Calculated properties

Q: What does PBEsol on r2SCAN geometries give for interstitial Na atom at a coherent twin interface on the (111) plane of As1 In1 (space group #216) (rotation-type twin, total supercell charge +1) (remark: not checked against measurements)?
A: The minimum segregation energy over sites in the planar fault, for the side of the polar fault on which the defect has the lower energy, negative if bound to the fault is -0.284 eV.

Q: What does r²SCAN give for an O atom (neighbours Zn at 1.97 Å (which has 4 O), Zn at 2.03 Å (4 O), Zn at 2.15 Å (4 O), In at 2.19 Å (4 O); 3.52 Å from the defect) at an O vacancy (charge +1; the missing O was bonded to 2 In and 1 Zn; nearest metals Zn at 1.8 Å, In at 2.2 Å, In at 2.3 Å, Zn at 3.2 Å and Zn at 3.3 Å) in amorphous In-Zn-O with In:Zn = 1:3 (remark: not checked against measurements; a learned potential made the glass; it may ionize in a larger cell; this form is never the stable one in HSE06)?
A: The ¹⁷O Fermi contact term is -41.4 MHz, the principal value of A(¹⁷O) with the smallest magnitude is -30.8 MHz, the ¹⁷O hyperfine principal value (intermediate in magnitude) is -31.2 MHz and the ¹⁷O hyperfine coupling Azz (largest-magnitude principal value) is -62.1 MHz.

Q: What does ωB97M-V//ωB97X-D3(BJ) give for the gas-phase dissociation Ti(SiCl3)Cl3⁻ → TiCl3 + SiCl3⁻ (remark: not checked against measurements)?
A: The reaction energy for dissociation at 0 K is 2.05 eV.

Q: What does optB88-vdW//rev-vdW-DF2 give for SiFI(ads) → SiI(ads) + F(ads) on Si-terminated IrSi(011) (axes b < a < c) (remark: not checked against measurements; an adsorbate has partly split)?
A: The reaction energy with each species adsorbed separately is 0.07 eV.

Q: What does HSE06 give for a sodium-on-aluminum substitution in Al1 N1?
A: The zero-phonon line for electron capture in charge state -1 is 3.78 eV, the Franck–Condon relaxation energy on electron trapping by the -1 charge state is 0.80 eV, the average phonon energy ⟨ħω⟩ for electron trapping at a defect of charge -1 is 78 meV, the lower-bound Huang-Rhys factor for capture of an electron by the defect with charge -1 is 10.3, the classical barrier height Eb for radiationless electron capture at defect charge -1 is 2.76 eV and the peak emission energy Eem for electron capture at charge -1 (if radiative) is 2.98 eV.

Q: What does PBEsol on HSE06 geometries give for the complex formed by zinc at a substitutional site and zinc at a substitutional site in Si (charge 0, spin 1, about D3d symmetry, nucleus: Zn with 3 Si at 2.38 Å and 1 Zn at 2.80 Å, part of the defect, 2.38 Å from the atom with the most spin, mean of 2 alike) (remark: the ground state is unsure; probably depends on the cell's size; the isotropic part lacks core polarization)?
A: The ⁶⁷Zn isotropic hyperfine interaction A_iso is -5.00 MHz and the ⁶⁷Zn dipolar hyperfine coupling T (A∥ = a_iso + 2T) is -2.48 MHz.

Q: What does rev-vdW-DF2 give for the sublimation Al2(NHtBu)2Cl4(s) → Al2(NHtBu)2Cl4(g) (molecular solid in P21/c, primitive cell of 2 formula units, assumed to pack like the corresponding gallium compound) (remark: this method missed its lab check on differences between like compounds)?
A: The ΔZPE of sublimation is -1.8 kJ/mol.

Q: What does r2SCAN ΔSCF give for a Ga atom (with a share of the trapped electrons; neighbours O at 1.98, 2.04, 2.06 and 2.09 Å; nearest metal Zn at 2.57 Å; 1.59 Å from the defect) at an O vacancy (charge 0; the missing O was bonded to 1 In, 1 Ga and 2 Zn; nearest metals Ga at 1.6 Å, Zn at 1.7 Å, In at 2.4 Å, Zn at 2.6 Å and Zn at 3.3 Å) in amorphous 1:1:4 indium-gallium-zinc oxide (remark: not checked against measurements; a learned potential made the glass)?
A: The ΔEB(Ga 2p) with respect to the pristine-film Ga average is -0.26 eV.

Q: What does scalar-relativistic r2SCAN give for an isolated system of one neutral cobalt atom and one neutral yttrium atom (projectile: Co, target: Y at rest, energy: lab frame, scattering: classical, potential: repulsive part, state: lowest found) (remark: not checked against measurements)?
A: The nuclear stopping cross-section Sn(E) at E = 166 eV is 284 eV Å², the nuclear stopping cross-section Sn(E) at E = 499 eV is 557 eV Å², the nuclear stopping cross-section Sn(E) at E = 1663 eV is 1070 eV Å² and the nuclear stopping cross-section Sn(E) at E = 4989 eV is 1680 eV Å².

Q: What does ωB97M(2)//PBE0-D3(BJ) give for the gas-phase reaction Si(NMe2)3(iPr-amd) → Si(NMe2)3 + iPr-amd (iPr-amd: N,N'-diisopropylacetamidinato) (remark: not checked against measurements)?
A: The ΔH_diss(298 K) of the bond is 410.5 kJ/mol.

Task: estimate the PW6B95-D3(BJ)//ωB97X-D3(BJ) result for the MoO2Br2···SiH(OSiH3)3 reactant complex on the gas-phase pathway to MoH(O)2Br + SiBr(OSiH3)3 (singlet; second reactant: a molecular model of a hydride; surface modeled: silica) (remark: not checked against measurements).
Answer: 298 K enthalpy referenced to the isolated reactants -33.8 kJ/mol

Q: What does HSE06 ΔSCF give for an O atom (bonded to 3 Si at 1.80 to 1.86 Å; 4.7 Å from the defect's centre; 4.7 Å into the amorphous SiO2 from the interface) at an O vacancy (charge +2; 4.6 Å into the amorphous SiO2 from the interface) in a stack of interface model of orthorhombic Hf0.5Zr0.5O2(100) on a-SiO2 (remark: atoms' shifts narrowly missed their lab check; one small model of the interface; the alloy is an ordered stand-in; atoms move off their sites; includes this model's interface dipole; not converged with the cell's size)?
A: The core-level O 1s binding-energy shift (relative to the mean line inside the orthorhombic Hf0.5Zr0.5O2 without the defect) is 4.43 eV.

Q: What does r2SCAN+rVV10 give for the reaction aniline → NHPh* + H* (by N-H scission, opening one of the surface's Si-N bonds) on amorphous Si3N4 with 4.3 F and 4.3 NH per nm² (1.16 nm² cell) (remark: one patch of a glass that a learned potential made; the slab has a lower form)?
A: The dTS(H–N) of the bond formed in the reaction is 2.11 Å, the dTS(N–Si) of the bond formed in the reaction is 1.94 Å, the dTS(N–H) of the bond cleaved in the reaction is 1.02 Å, the dTS(N–Si) of the bond cleaved in the reaction is 2.44 Å, the lower bound on the magnitude of the imaginary vibrational frequency at the transition state is 111 1/cm and the ΔE_ZPE of the transition state with respect to the isolated reactants is 0.07 eV.

Task: estimate the harmonic transition-state theory on RPBE//rev-vdW-DF2 result for the reaction Al(N(CH3)2)2(CH3)* → Al(N(CH3)2)(CH3)* + N(CH3)2* on Al-terminated γ-TiAl(110).
Answer: log10 of the forward rate coefficient in s⁻¹ at 200 °C 5.5, log10 of the forward rate coefficient in s⁻¹ at 300 °C 6.8, log10 of the forward rate coefficient in s⁻¹ at 400 °C 7.8, log10 kb (s⁻¹ per site, unit coverages) at 300 °C 5.3 and log10 γ at 300 °C, γ = reaction probability per gas-surface collision -3.8

Task: estimate the a collision-limit estimate on ωB97M-V//PBE0-D3(BJ) result for the gas-phase reaction Li(OtBu) → Li + OtBu (remark: not checked against measurements).
Answer: log10 k∞ (s⁻¹), upper bound, 200 °C -25.6, log10 k∞ (s⁻¹), upper bound, 300 °C -18.2 and log10 k∞ (s⁻¹), upper bound, 400 °C -13.0

Task: estimate the HISS + transition-state theory with a kT/h prefactor result for a Si dangling bond (backed by three Si, a model of the Pb1 centre) near the interface of Si(001)/SiO2 interface, model 2 (1.1 Å into the Si from interface 2, total charge 0, reaction: Si-H → H in one of that atom's back bonds) (remark: one path at one site in one model; the bonds that change differ from those named; an end point may not be fully relaxed; more than one step, with one saddle converged; the same calculation in HSE06 missed its lab check).
Answer: log10 of the ZPE-corrected forward rate constant in s⁻¹ at 125 °C -12.7, log10 of the ZPE-corrected forward rate constant in s⁻¹ at 400 °C -2.0, base-10 logarithm of the reverse rate constant (s⁻¹) including zero-point energy at 125 °C 6.6 and base-10 logarithm of the reverse rate constant (s⁻¹) including zero-point energy at 400 °C 9.4

Task: estimate the harmonic transition-state theory on rev-vdW-DF2 result for the reaction Al(C2H5)* + H* → Al* + C2H6* on Al-terminated θ-CuAl2(001) (remark: this method missed its lab check on barriers; a lower minimum lies just before the saddle).
Answer: log₁₀(k1/s⁻¹), forward step, per site with θ = 1 for each adsorbed reactant, T = 200 °C -1.7, log₁₀(k1/s⁻¹), forward step, per site with θ = 1 for each adsorbed reactant, T = 300 °C 0.8 and log₁₀(k1/s⁻¹), forward step, per site with θ = 1 for each adsorbed reactant, T = 400 °C 2.5

Q: What does PBE0-D3(BJ) on r2SCAN+rVV10 geometries give for the reaction Si-O + NH3 → Si-NH2 + H-O of one molecule with one Si-O bond in amorphous Si2N2O (at one 1.61 Å bond picked as typical, with the attacked Si bonded to 1 O and 3 N, and the leaving O to 2 Si at an angle of 163° to the bond) (remark: not checked against measurements; a learned potential made the glass; other bonds change too)?
A: The energy of the molecular precursor state relative to the gas-phase molecule plus the empty glass is -0.75 eV.

Task: estimate the PBEsol result for 6.25 cat.% Y + 3.12 cat.% Ce co-doped tetragonal ZrO2 (P42/nmc) with compensating O vacancies on 1.56% of O sites (no applied stress, one SQS realization with cell contents Zr29Y2CeO63) (remark: the same calculation in r2SCAN+rVV10 missed its lab check).
Answer: average low-frequency dielectric constant at constant strain 42.1, smallest principal value of εr^S (static) 24.3, intermediate principal component of the static permittivity tensor (clamped) 46.9 and ε_max^S (static, largest principal value) 55.0

Q: What does optB88-vdW//rev-vdW-DF2 give for the reaction Ta((CH3)3CN)* → Ta(CH3C(CH2)(CH3)N)* + H* on N-terminated ε-TaN(10-11) (remark: this method puts whole depositions too far uphill)?
A: The reaction energy with each species adsorbed separately is -0.91 eV.

Q: What does HSE06 on r2SCAN geometries give for an O atom (bonded to 3 In and 1 Zn; 2.90 Å from the defect) at an O vacancy (charge 0; the missing O was bonded to 2 In and 2 Zn; nearest metals In at 1.8 Å, Zn at 2.0 Å, Zn at 2.1 Å, In at 2.4 Å and Zn at 3.2 Å) in amorphous 3:1:1 indium-gallium-zinc oxide (remark: such values missed their lab check; a learned potential made the glass)?
A: The ¹⁷O quadrupole coupling constant (C_Q) is 2.14 MHz.

Task: estimate the transition-state theory on r2SCAN+rVV10 result for the reaction O-H* + Ru(EtCp)(dmpd) → O-Ru(EtCp)* + Hdmpd (Ru(EtCp)(dmpd) = (2,4-dimethylpentadienyl)(ethylcyclopentadienyl)ruthenium) at a full inhibitor layer of bis(dimethylamino)dimethylsilane (bound by SiMe2(NMe2)2 + H* → SiC4H12N* + C2H7N; 2.1 per nm²), less one molecule per cell, on a-SiO2 with an OH site density of 4.1 sites/nm² (A = 1.45 nm², P = 10 Pa) (remark: not checked against measurements; one patch of a glass that a learned potential made; the reference layer relaxed to a lower form; the slab has a lower form; with estimated vibrations).
Answer: EA (Arrhenius) for volatile product desorption at 250 °C 0.94 eV, lg(A/s⁻¹), desorption of the gaseous product, T = 250 °C 19.6 and lg(k_des/s⁻¹) for gaseous product desorption, T = 250 °C 10.5

Q: What does a collision-limit estimate on ωB97M-V//PBE0-D3(BJ) with Lindemann falloff give for the gas-phase reaction ZnF2 → ZnF + F (remark: not checked against measurements)?
A: The log10 of an upper bound on the rate constant in s⁻¹ at 300 °C, in 100 Pa of N2 is -33.8.

Task: estimate the PBEsol ΔSCF on r2SCAN+rVV10 geometries result for a C atom (in CH3; bonded to 3 H, and to 3 Ru of the surface) of reacted SiMe3(NHSiMe3) (split into C5H16NSi2 (on Ru) and CH3 (on Ru)) on pristine Ru(0001) (adsorption density 0.99 nm⁻²) (remark: its lab check passed, but had no case like this; other products may be lower).
Answer: C 1s binding energy (referenced to the Fermi level, calibrated to one measured line) 284.65 eV

Task: estimate the LAK on r2SCAN geometries result for an O atom (bonded to 1 In and 2 Ga; 3.66 Å from the defect) at interstitial H (charge +1; as a hydroxyl; nearest metals Zn at 2.4 Å, Zn at 2.5 Å, Ga at 2.6 Å, Zn at 2.7 Å and In at 2.7 Å) in amorphous 1:3:2 indium-gallium-zinc oxide (remark: such values missed their lab check; a learned potential made the glass).
Answer: ¹⁷O quadrupole coupling constant (C_Q) 4.28 MHz

Q: What does r²SCAN give for lithium diffusing interstitially in monoclinic HfO2 (path: the lowest for long-range travel within one plane, charge +1) (remark: not checked against measurements)?
A: The migration barrier at a hydrostatic volumetric strain of -1.5% is 1.241 eV, the migration barrier at a hydrostatic volumetric strain of +1.5% is 1.175 eV, the activation energy for migration under -2% biaxial strain in the (001) plane is 1.304 eV, the activation energy for migration under +2% biaxial strain in the (001) plane is 1.129 eV, the diffusion barrier under uniaxial [100] loading, strain -1% is 1.184 eV and the diffusion barrier under uniaxial [100] loading, strain +1% is 1.238 eV.

Task: estimate the B3LYP-D4/C-PCM result for the fifth transition state in the aqueous cleavage of the Si-N bond of Si(NHSiH3)2F-NHSiH3 (a cluster model of silicon nitride) by HF with H3O⁺ (3 further explicit waters, etchant at 1 mol/L, its parts already together, associative path; at this point: 2 H transfers).
Answer: Si–N_LG distance (LG: leaving group) 1.828 Å and magnitude of the imaginary vibrational frequency 576 1/cm

Q: What does r²SCAN give for P replacing Al at the coincidence heterointerface of RuAl(110) and the Si-terminated (111) face of 3C-SiC (1 solute per 1.64 nm², 13:20 surface unit cell match, twist angle 16.1°, SiC strain 0.8% and -1.3%) (remark: not checked against measurements; an idealized interface, with no sites tried inside the SiC; the host has moments that may be an artifact)?
A: The lowest segregation energy, referenced to a substitutional site in bulk RuAl (negative values favour segregation) is -0.52 eV.

Q: What does DD-r2SCAN give for interstitial Mo in 4H-SiC (space group P63mc) (net spin 2 μB at charge +2 and 1 μB at charge +1) (remark: the spin is unsure)?
A: The generalised configuration coordinate offset ΔQ between the +2 and +1 charge states is 0.62 amu^½ Å and the maximum ionic displacement between the +2 and +1 charge states is 0.04 Å.

Q: What does transition-state theory on PBEsol with r2SCAN+rVV10's prefactor give for a single copper adatom at a close-packed step of Ag(100) (remark: the same calculation in r2SCAN+rVV10 missed its lab check on barriers)?
A: The hop frequency per pathway along the bottom of the step at 25 °C is 71000 s⁻¹, the hop frequency per pathway along the bottom of the step at 100 °C is 2.6e+06 s⁻¹, the hop frequency per pathway along the bottom of the step at 250 °C is 1.5e+08 s⁻¹ and the hop frequency per pathway along the bottom of the step at 400 °C is 1.5e+09 s⁻¹.

Task: estimate the r2SCAN-D4//PBE0-D3(BJ) result for the gas-phase reaction CrCl2 → CrCl + Cl.
Answer: ΔH_diss(298 K) of the bond 372.3 kJ/mol

Task: estimate the optB88-vdW//rev-vdW-DF2 result for the reaction cyclo[CH2CH2CHCHCH]* → CpH* + H* on Si-terminated C54-TiSi2(111) (remark: not checked against measurements).
Answer: reaction energy with each species adsorbed separately 0.21 eV